Q: What does DFT-LDA give for a neutral Si interstitial in Y3Ag2Si4 [C2/m] (27-atom cell)?
A: The density of states within about 0.4 eV of the Fermi level is 0.344 states/eV per atom.

Q: What does rev-vdW-DF2 give for the neutral Ga vacancy (V_Ga) in TiIrRhGa [I-4m2, #119] (cell size N_atoms = 32)?
A: The density of states within about 0.4 eV of the Fermi level is 0.360 states/eV per atom.

Task: estimate the r2SCAN meta-GGA result for a Ga dopant on an Al site (Ga_Al) (site 4 of 5) in Ag2Cu5Al5 [P3m1, #156] (doped with 5% gallium).
Answer: density of states within about 0.4 eV of the Fermi level 0.304 states/eV per atom

Q: What does DFT-LDA give for the neutral Pd vacancy (V_Pd) in Ti4Fe3Pd [P4/mmm, #123] (cell size N_atoms = 32)?
A: The density of states within about 0.4 eV of the Fermi level is 0.949 states/eV per atom, the spin polarisation near the Fermi level is 4.98 %, the net spin moment of the cell is 0.669 μB and the largest spin moment on one atom is 0.199 μB.

Task: estimate the HISS result for TaSiC2 [Cm, #8].
Answer: density of states within about 0.4 eV of the Fermi level 0.240 states/eV per atom

Q: What does GGA-PBEsol give for La4GaSn3 [Pmm2, #25]?
A: The density of states within about 0.4 eV of the Fermi level is 0.863 states/eV per atom.

Task: estimate the r2SCAN+rVV10 result for Sc2Se [P63/mmc, #194].
Answer: density of states within about 0.4 eV of the Fermi level 1.269 states/eV per atom

Q: What does vdW-DF2 give for Ba5Bi3O [Fmmm, #69]?
A: The density of states within about 0.4 eV of the Fermi level is 0.277 states/eV per atom.

Task: estimate the HSE06+D3(BJ) result for Sb substituting for Nb in 1T-NbS2 [P-3m1] (1 in 9).
Answer: density of states within about 0.4 eV of the Fermi level 0.308 states/eV per atom

Task: estimate the MS-B86bl result for S substituting for C in Ta2CN [P-6m2] (1 in 8).
Answer: density of states within about 0.4 eV of the Fermi level 0.432 states/eV per atom

Task: estimate the r2SCAN meta-GGA result for a Sn dopant on a Ni site (Sn_Ni) in SrLaNiO4 [I4mm, #107] (1-in-5 replacement).
Answer: density of states within about 0.4 eV of the Fermi level 0.097 states/eV per atom, spin polarisation near the Fermi level 93.50 %, net spin moment of the cell 5 μB and largest spin moment on one atom 1.149 μB

Q: What does GGA-PBEsol give for a S dopant on a Se site (S_Se) (4-fold site) in Chevrel-phase Mo6BiSe8 (1-in-16 replacement)?
A: The density of states within about 0.4 eV of the Fermi level is 0.423 states/eV per atom.

Task: estimate the GGA-PBEsol result for Ti2Ir6B [P4/mmm].
Answer: density of states within about 0.4 eV of the Fermi level 0.372 states/eV per atom

Q: What does r2SCAN-L give for TiGe2 [P6222]?
A: The density of states within about 0.4 eV of the Fermi level is 0.457 states/eV per atom.

Q: What does GGA-PBEsol give for Zr substituting for Ta (12-fold site) in Ta7Cu6 [R-3m] (1 in 28)?
A: The density of states within about 0.4 eV of the Fermi level is 0.767 states/eV per atom.

Q: What does HSE06 hybrid DFT give for neutral Zr on the Hf site (Zr_Hf) (next to 6 N) in Hf2Zr3C2N3 [Cm, #8] (cell size N_atoms = 30)?
A: The density of states within about 0.4 eV of the Fermi level is 0.192 states/eV per atom.

Task: estimate the r2SCAN+SOC result for ScPd6Sb [P4/mmm, #123].
Answer: density of states within about 0.4 eV of the Fermi level 0.397 states/eV per atom

Task: estimate the HSE06 hybrid DFT result for Ca2IrRhZn4 [Amm2, #38].
Answer: density of states within about 0.4 eV of the Fermi level 0.353 states/eV per atom and highest zone-centre vibration of the computed cell 205.5 cm⁻¹

Q: What does HSE06 hybrid DFT give for neutral Ru on the Al site (Ru_Al) (next to 5 Al, 5 Cu and 1 Ru) in RuCu4Al5 [Cm, #8] (cell size N_atoms = 30)?
A: The density of states within about 0.4 eV of the Fermi level is 0.301 states/eV per atom.

Q: What does GGA-PBEsol give for Ti substituting for Cr (8-fold site) in Cr4VTe8 [P-3m1] (1 in 8)?
A: The density of states within about 0.4 eV of the Fermi level is 0.530 states/eV per atom, the spin polarisation near the Fermi level is 55.38 %, the net spin moment of the cell is 22.92 μB and the largest spin moment on one atom is 2.962 μB.

Task: estimate the HSE06 hybrid DFT result for a Ga dopant on a Zn site (Ga_Zn) (8-fold site) in Ca4Zn3Sn [R-3m, #166] (1-in-12 replacement).
Answer: density of states within about 0.4 eV of the Fermi level 0.470 states/eV per atom

Q: What does optB88-vdW give for MgRh3Zn2O8 [R-3m]?
A: The density of states within about 0.4 eV of the Fermi level is 0.498 states/eV per atom.

Q: What does optPBE-vdW give for Pb substituting for Bi in Sr4BiP2 [I-42d] (1 in 4)?
A: The density of states within about 0.4 eV of the Fermi level is 0.659 states/eV per atom.

Task: estimate the HISS result for Sr2IrAuIn4 [Pm].
Answer: density of states within about 0.4 eV of the Fermi level 0.375 states/eV per atom